First-principles data

With r2SCAN+rVV10, we obtain for Rb8In27Sb19 (rubidium indium antimonide) (R3) (temperature: 300) a max. principal κL (300 K, BTE, r2SCAN) of 0.43 W/m-K, a Tr(κL)/3 of the isotopically pure material at 300 K (BTE, r2SCAN functional) of 0.42 W/m-K, a Γ_4ph/Γ_total of heat-carrying phonons at 300 K (r2SCAN, BTE) of 15.0 %, a phonon mean-free-path at a normalised accumulated thermal conductivity of 0.5 at 300 K (Peierls–Boltzmann equation, r²SCAN) of 19.2 nm, a lattice thermal conductivity along the a axis at 300 K from the Boltzmann transport equation with r2SCAN of 0.42 W/m-K and a lattice contribution to the thermal conductivity along b at 300 K (Boltzmann transport, r2SCAN meta-GGA) of 0.42 W/m-K. Calculations on SrCu3O4 (strontium copper oxide) (Pm-3n) with HSE yield a largest site-resolved magnetic moment of 0.67 μ_B, a saturation magnetic polarisation Js of 0.00 T and an energetic preference for ferromagnetism over the lowest-lying alternative ordering of -44 meV per magnetic atom. With r²SCAN, we obtain for GeO6Ti2 (P42/mnm) a volume of 10.1 Å3/atom. With r2SCAN+U, we obtain for GaO6SbTi (P42nm) (temperature: 300) a maximum directional κL at 300 K from the r2SCAN+U phonon Boltzmann transport equation of 16.49 W/m-K, an orientation-averaged κph at 300 K with all elements monoisotopic (Boltzmann transport, r2SCAN with a Hubbard U correction) of 14.98 W/m-K, a r2SCAN+U BTE 4ph share of heat-carrying phonon scattering at T = 300 K of 3.4 %, a Λ50 (r2SCAN+U phonon BTE, 300 K) of 55.5 nm, a r2SCAN+U phonon thermal conductivity in the a direction at 300 K from Boltzmann transport theory of 13.98 W/m-K and a κ_lat,b (300 K, BTE, r²SCAN+U) of 13.98 W/m-K.